Q: What does DFT-PBEsol give for neutral hydrogen in an interstitial position in HfGe₅N₈ (I4̄) (28 atoms/cell)?
A: The max. displacement of host atoms is 0.320 Å.

Q: What does DFT (LDA) give for Zr₂CN(110) (P4/mmm) (9.2 Å thin film)?
A: The workfunction is 3.32 eV.

Q: What does DFT (LDA) give for a neutral Ge-on-Si antisite in Mg2GeSiN4 (P21) (32-atom cell)?
A: The mean radial displacement of the defect's first coordination shell (positive outward) is 0.091 Å and the max. displacement of host atoms is 0.100 Å.

Q: What does PET-OMAD-S (machine-learned potential) give for ordered CdAs₀.₅P₁.₅ (C2)?
A: The aggregate shear-wave velocity VS is 2.258 km s⁻¹ and the elastic-constant Debye temperature TD is 265.5 K.

Task: estimate the DFT (LDA) result for Ba₂ScGaO₄F₂ (I4/mmm).
Answer: aggregate shear-wave velocity VS 3.596 km s⁻¹ and elastic-constant Debye temperature TD 506.1 K

Task: estimate the SCAN result for ordered In₀.₈Ga₀.₂As(100) (Imm2) (6.5 Å thin film).
Answer: ionisation energy 5.12 eV

Task: estimate the rev-vdW-DF2 result for a 2D sheet of orthorhombic germanium monoselenide (4 layers thick).
Answer: mean nearest-neighbour (NN) spacing 2.573 Å, geometric thickness (center to center of the outermost atoms) 19.18 Å and mean layer spacing 5.518 Å

Q: What does LAK give for lithium indium ditelluride(112̄0) (P3m1) (9.0 Å thin film) (remark: doubtful: it includes the strain energy of another functional's geometry)?
A: The surface formation energy is 0.29 J m-2.

Task: estimate the SevenNet-l3i5 (machine-learned potential) result for PdTaNbS₆ (Cm) (remark: doubtful: it includes the strain energy of another functional's geometry).
Answer: heat of formation -0.81 eV/atom

Task: estimate the PBE+D3(BJ) result for a sheet of HfSnS2Se2 (Pm) (2 layers).
Answer: cleaving energy 0.37 J m-2

Task: estimate the DFT-PBEsol result for Nb₂CN (R3̄m).
Answer: lattice parameter a 3.126 Å, cell length c 15.35 Å, crystal density 8.126 g cm⁻³, mean nearest-neighbour (NN) spacing 2.188 Å and shortest interatomic contact 2.162 Å

Task: estimate the DFT-PBEsol result for ordered Mg₀.₆Zn₀.₄O(001) (Immm) (15.0 Å thin film).
Answer: ionisation energy 4.31 eV